DFT results

formula; system; theory; remark; relative energy with respect to the ferroelectric Pca2_1 film [meV per formula unit]
P21/c monoclinic phase of HfO2 with Be dopants at 3.12% of cation sites and charge-neutralizing O vacancies at 1.56% of sites; in-plane lattice fixed to the polar phase's (111) plane at +2% biaxial strain, most stable orientation of this phase, one Hf31BeO63 special quasirandom structure; DFT-PBEsol; not checked against measurements; -25.3
monoclinic (P21/c) Hf0.5Zr0.5O2 with Ba on 6.25% of the cation sites and compensating vacancies on 3.12% of the O sites; clamped to the polar phase's (111) plane at -2% biaxial strain, in its own lowest orientation, one quasi-random Hf15Zr15Ba2O62 cell; DFT (LDA); not checked against measurements; 39.5
antipolar orthorhombic (Pbca) ZrO2 with uncompensated vacancies on 1.56% of the O sites; clamped to the polar phase's (111) plane at -2% biaxial strain, in its own lowest orientation, Zr32O63 cell; DFT (LDA); not checked against measurements; -20.5
polar Pca2₁ HfO2 containing Y on 6.25% of cation sites together with compensating O-site vacancies on 1.56% of O sites; in-plane lattice fixed to the polar phase's (001) plane at +2% biaxial strain, most stable orientation of this phase, one Hf30Y2O63 special quasirandom structure; DFT (LDA); not checked against measurements; -14.4
polar Pca2₁ ZrO2 containing Sc on 12.5% of cation sites together with compensating O-site vacancies on 3.12% of O sites; in-plane lattice fixed to the polar phase's (001) plane at +2% biaxial strain, most stable orientation of this phase, one Zr28Sc4O62 special quasirandom structure; DFT (r2SCAN); "not checked against measurements; the polar phase is strongly distorted"; -13.6
titanium-doped HfO2, monoclinic P21/c polymorph, 6.25% cation-site doping; in-plane lattice fixed to the polar phase's (001) plane at +1% biaxial strain, most stable orientation of this phase, one Hf30Ti2O64 special quasirandom structure; DFT (LDA); not checked against measurements; -52.2
P21/c monoclinic phase of Hf0.5Zr0.5O2 with Mg dopants at 6.25% of cation sites and charge-neutralizing O vacancies at 3.12% of sites; in-plane lattice fixed to the polar phase's (111) plane at +2% biaxial strain, most stable orientation of this phase, one Hf15Zr15Mg2O62 special quasirandom structure; r²SCAN+rVV10; not checked against measurements; 3.5
polar Pca2₁ HfO2 containing La on 6.25% of cation sites together with compensating O-site vacancies on 1.56% of O sites; in-plane lattice fixed to the polar phase's (111) plane at +3% biaxial strain, most stable orientation of this phase, one Hf30La2O63 special quasirandom structure; DFT (LDA); not checked against measurements; 0.0
La-Ta co-doped Pbcn HfO2 (6.25 cat.% La, 6.25 cat.% Ta); in-plane lattice fixed to the polar phase's (001) plane at -2% biaxial strain, most stable orientation of this phase, one Hf28La2Ta2O64 special quasirandom structure; r²SCAN+rVV10; not checked against measurements; 11.6
monoclinic (P21/c) Hf0.5Zr0.5O2 with Ti on 12.5% of the cation sites; clamped to the polar phase's (111) plane at -2% biaxial strain, in its own lowest orientation, one quasi-random Hf14Zr14Ti4O64 cell; HSE06 on r²SCAN+rVV10 geometries; "not checked against measurements; the monoclinic phase is strongly distorted"; -41.8
tetragonal (P42/nmc) HfO2 with Gd on 6.25% of the cation sites and compensating vacancies on 1.56% of the O sites; clamped to the polar phase's (001) plane at -3% biaxial strain, in its own lowest orientation, one quasi-random Hf30Gd2O63 cell; DFT (LDA); the same calculation in r2SCAN+rVV10 missed its lab check; -2.3
Be-doped tetragonal (P42/nmc) ZrO2 with Be on 3.12% of cation sites and compensating vacancies on 1.56% of O sites; in-plane lattice fixed to the polar phase's (111) plane at 0% biaxial strain, most stable orientation of this phase, one Zr31BeO63 special quasirandom structure; DFT (LDA); the same calculation in r2SCAN+rVV10 missed its lab check; -22.9